Calculated properties

HSE06 ΔSCF on r2SCAN+rVV10 geometries run on (OH + H)/Si(100)-(2×1) (one pair per dimer, all OH on one side of the row), surface O atom (bonded to H and Si, and to Al of the adsorbate; donating an H bond to O; level with the adsorbate-free surface's top heavy atom) beside intact adsorbed AlMeCl2, surface coverage 0.85 nm⁻² (remark: its lab check passed, but had no case like this; the surface is metastable, as it has a lower form) finished: binding energy Eb of the oxygen 1s level with respect to the vacuum level of the surface without adsorbates (calibrated to one measured line) = 537.72 eV
RPBE//rev-vdW-DF2 run on C₂H₂_ads on iridium (100) (remark: the same calculation in rev-vdW-DF2 missed its lab check on binding energies) finished: G_ads (harmonic), 10 Pa, 200 °C = -1.69 eV, G_ads (harmonic), 10 Pa, 300 °C = -1.43 eV, G_ads (harmonic), 10 Pa, 400 °C = -1.17 eV
rev-vdW-DF2 run on reaction AlCpI* → AlI* + (Cp)* on Al/Cu-terminated η2-CuAl(001) (axes b < c < a) (remark: this method missed its lab check; an adsorbate has partly split; the saddle has no imaginary mode on a rigid slab) finished: forward barrier Ea,fwd, referenced to the adsorbed reactant = 0.21 eV
LAK on r2SCAN geometries run on In-Ga-O in the amorphous phase (In:Ga at. ratio 1:2), O atom (bonded to 1 In and 3 Ga; 3.38 Å from the defect) at an O vacancy (charge +2; the missing O was bonded to 2 In and 2 Ga; nearest metals In at 2.0 Å, Ga at 2.3 Å, Ga at 2.4 Å, In at 2.5 Å and In at 3.5 Å) (remark: such values missed their lab check; a learned potential made the glass) finished: ¹⁷O C_Q = 1.48 MHz
r2SCAN ΔSCF on r2SCAN+rVV10 geometries run on bare monoclinic ZrO2(-111), O atom (bonded to C; one of 3 alike) of intact adsorbed dicobalt hexacarbonyl tert-butylacetylene, coverage 0.75 per nm² (remark: its lab check passed, but had no case like this; at best metastable, as a reacted form is lower; less sure, as electrons probably drifted into a level that the hole pulls down) finished: binding energy Eb of the oxygen 1s level with respect to the vacuum level of the surface without adsorbates (calibrated to one measured line) = 538.12 eV, oxygen 1s core-electron binding energy shift (ΔCEBE) from the same level in the substrate = 2.97 eV, final-state term of ΔEB(O 1s) relative to the substrate peak = 0.80 eV
LAK on r2SCAN geometries run on Ga-Zn-O in the amorphous phase (Ga:Zn at. ratio 1:1), O atom (bonded to 1 Ga and 2 Zn at 1.81 to 2.00 Å), pristine structure from quench run 6 (remark: such values missed their lab check; a learned potential made the glass) finished: ¹⁷O C_Q = -2.40 MHz
harmonic transition-state theory on rev-vdW-DF2 run on CH₃CH(CH₃)OH* → CH₃C(CH₃)OH* + H* over Mo(110) carrying 1.1 PhMe/nm², simulation cell of 1.75 nm² in the surface plane (remark: this method missed its lab check on clean surfaces' barriers; any barrier to entering the layer is left out; may be too fast, as any rise to the separated fragments isn't counted) finished: log10 of the reactive uptake coefficient at 300 °C, excluding site blocking by the layer = -3.0
rev-vdW-DF2 run on amorphous SiO₂ surface with 4.1 OH groups per nm², band of the Mo-Cl stretch of Cl bonded to Mo (mixed with the Mo-O stretch of OH bonded to Mo and Si; 2 modes per cell) at the reacting site before the step O-H* + O-MoCl4* → (O)2MoCl3* + HCl (earlier: MoCl5 binds at O-H and loses Cl as HCl), lateral cell size 1.5 nm² (remark: such values missed their lab check in r2SCAN+rVV10; one small patch, and a learned potential made the glass; less sure, as it couples to atoms that were held) finished: intensity-weighted harmonic frequency ΣI_iω_i/ΣI_i = 414 1/cm
HSE06 hybrid DFT run on 4H-SiC [P63mc], B on Si's site next to Sc on Si's site, 4H polytype, charge -1, spin 1/2, on the hexagonal site of Si and the quasi-cubic site of Si, about Cs symmetry, nucleus: Si with 4 C at 1.87 to 1.89 Å, 4.53 Å from the atom with the most spin, mean of 2 alike finished: net spin within the atom's Voronoi cell = 0.009 electrons, s-orbital spin population in the atom's PAW sphere = 0.001 electrons, p-projected spin magnetization within the atom's PAW sphere = 0.005 electrons, atomic d spin population ρd (PAW sphere) = 0.001 electrons
HSE06 hybrid DFT run on α-tellurium dioxide [P4₁2₁2], K_{Te} (remark: the host's gap may be too narrow) finished: transition level (1-/1+) above Ev = 1.22 eV, transition level (1-/1+) below Ec = 2.97 eV, transition level (3-/1-) above Ev = 1.47 eV, transition level (3-/1-) below Ec = 2.72 eV
r2SCAN+rVV10 run on a-AlOF, ligand transfer F* + HBr → Br* + HF, which hands Br to a top Al atom (originally bonded to 4 F and 2 O), lateral cell area of 1.39 nm² (remark: one site of one small amorphous model; the starting site has a lower form) finished: bromine-aluminum distance in the transition-state geometry, for the bond that forms = 2.61 Å, hydrogen-fluorine distance in the transition-state geometry, for the bond that forms = 1.02 Å, interatomic H-Br distance in the activated complex (bond cleaved by the reaction) = 1.86 Å, interatomic F-Al distance in the activated complex (bond cleaved by the reaction) = 3.54 Å, ν_imag of the transition state (lower bound) = 44 1/cm
CCSD(T)//ωB97X-D3(BJ) run on gaseous SbH2(NEt2), name: (diethylamido)dihydridoantimony (remark: not checked against measurements) finished: vertical ionisation energy (VIE) = 8.11 eV